Crystal	Space group	System	Theory	Remark	Result
amorphous SiO2 with 4.1 OH per nm²	-	Mo(CO)6 adsorbed on a full inhibitor layer of trimethoxy(phenyl)silane (bound by SiPh(OMe)3 + H* → SiC8H11O2* + CH4O; 2.1 per nm²), less one molecule per cell,, 1.45 nm² cell	transition-state theory on HSE06-D3(BJ)//r²SCAN+rVV10	not checked against measurements; one patch of a glass that a learned potential made; the reference layer relaxed to a lower form; the slab has a lower form; with estimated vibrations	Arrhenius activation energy of molecular desorption (250 °C) 0.78 eV; log10 of the rate constant of molecular desorption in s⁻¹ (150 °C) 7.2; log10 of the rate constant of molecular desorption in s⁻¹ (250 °C) 8.9; log10 of the rate constant of molecular desorption in s⁻¹ (350 °C) 10.1
dissociative electron attachment to gas-phase CFI3 yielding F⁻ and CI3	-	-	CCSD(T)//ωB97X-D3(BJ)	not checked against measurements	thermochemical threshold energy at 0 K 0.81 eV
MgAl2O4 spinel	-	hafnium-for-aluminum substitution	HSE	a lower state may be missing; a further charge may be stable; this method missed its lab check	highest stable charge 1 e; lowest stable charge -1 e
H at the Rh/α-Al2O3 coincidence phase boundary, (111) plane of Rh against the Al-terminated (0001) plane of α-Al2O3	-	most stable solute position, Γ = 1/0.75 atoms/nm², 3:1 interface supercell, twisted by 30°, Al2O3 lattice strained -2.2% and -2.2%	r²SCAN	an idealized interface, with no sites tried inside the Al2O3; the host has moments that may be an artifact	shortest H-Rh distance from the solute 1.85 Å; Voronoi volume of the H solute 7.4 Å³
hydroxylated α-Al2O3(0001), with 15.3 bridging OH per nm²	-	I atom (in H2ISi; bonded to Si; accepting an H bond from O) of the adsorbed product of the step O-H* + SiH2I2 → O-SiH2I* + HI, coverage 0.73 per nm²	HSE06 ΔSCF on r²SCAN+rVV10 geometries	its lab check passed, but had no case like this; the product may have lower forms	core-level I 3d5/2 binding energy (from the vacuum level of the adsorbate-free surface, calibrated to one measured line) 624.28 eV
Si(001)-2×1, clean, simulated with four surface dimers per cell	-	reaction GeH4(g) → GeH3* + H* (dissociative adsorption) at the two atoms of one dimer (bare Si and bare Si), surface cell area 1.18 nm²	r²SCAN+rVV10	this method missed its lab check on barriers	activation barrier (from the adsorbed state) 0.35 eV; transition-state energy (relative to the separated reactants) -0.13 eV; reverse barrier 2.24 eV; overall barrier (largest rise from any state to a later one) 0.35 eV
rutile GeO2	-	tin-for-germanium substitution, neutral point defects, number density 1·10²⁰ cm⁻³	PBEsol (partly with r²SCAN force constants) + T-matrix and Boltzmann transport	the same calculation in r2SCAN missed its lab check	lattice thermal conductivity at 300 K (perpendicular to c) 32.2 W/(m K); lattice thermal conductivity at 300 K (along c) 52.8 W/(m K)
the gas-phase dissociation GaMe2(OH)⁻ → GaMe2⁻ + OH	-	-	ωB97M-V//ωB97X-D3(BJ)	not checked against measurements; the ion is at best metastable	dissociation energy at 0 K 3.56 eV
Al5Mo	R-3c	native aluminum interstitial	RPBE	the same calculation in r2SCAN missed its lab check on diffusion in compounds; a lower path may exist	migration barrier (along c) 0.37 eV; activation energy of diffusion, formation plus migration (along c, stoichiometric crystal at 300 °C) 4.65 eV
monoclinic HfO2	-	lead-for-hafnium substitution, N↑ − N↓ equivalent to 0 μB at q = 0 and 1 μB at q = -1	HSE	one charge is never the lowest (negative U); such energies were too low in their lab check	vertical emission energy if radiative (electron capture at charge 0) 1.17 eV; vertical photoionization energy (electron release from charge -1) 3.51 eV
Mo(110) (clean) vs. a-SiO2 (4.1 OH nm⁻²)	-	initial uptake of HfCl4 after the inhibitor aniline (100 Pa; a full layer wherever it stays), precursor supplied at 10 Pa	transition-state theory on r²SCAN+rVV10 (no better than guessing on published processes)	this method missed its lab check on sticking probabilities; first steps on ideal surfaces, not a film's selectivity; one patch of a glass that a learned potential made; the limits are for a further step that takes 1 s or no time; the slab has a lower form; this approach missed its lab check on selectivity; uptake on Mo(110) may be too high	lower limit of log10 of the uptake rate on Mo(110) over that on SiO2 (150 °C) -12.6; lower limit of log10 of the uptake rate on Mo(110) over that on SiO2 (250 °C) -13.5; lower limit of log10 of the uptake rate on Mo(110) over that on SiO2 (350 °C) -14.0; upper limit of log10 of the uptake rate on Mo(110) over that on SiO2 (150 °C) -10.3; upper limit of log10 of the uptake rate on Mo(110) over that on SiO2 (250 °C) -9.1; upper limit of log10 of the uptake rate on Mo(110) over that on SiO2 (350 °C) -8.2
a-InGaZnO4 model prepared by cooling at 3 K/ps	-	In atom (neighbours O at 2.06, 2.11, 2.21, 2.30, 2.33 and 2.34 Å; nearest metal Ga at 3.10 Å; 2.89 Å from the defect) at interstitial H (charge 0; as H on metal; nearest metals Zn at 1.7 Å, Ga at 2.1 Å, Ga at 2.6 Å, In at 2.9 Å and In at 3.3 Å)	r²SCAN	a learned potential made the glass; the structure isn't a minimum in HSE06; this method's Ga and In couplings were 30 to 70% too small in two measured radicals; the isotropic part lacks core polarization; this form is never the stable one in HSE06	isotropic ¹¹⁵In hyperfine coupling -45.1 MHz; principal ¹¹⁵In hyperfine value (smallest in size) -44.3 MHz; principal ¹¹⁵In hyperfine value (middle in size) -44.8 MHz; principal ¹¹⁵In hyperfine value (largest in size) -46.1 MHz